Simulation summary

r2SCAN+rVV10 run on hydroxylated α-cristobalite SiO2(101) surface with a single-silanol density of 4.9 OH/nm², etch step (*O)3Si(OH) + HF(g) → (*O)3SiF + H2O(g) (HF replacing OH), lateral cell area of 1.63 nm² finished: product-state length of the new Si-F bond = 1.57 Å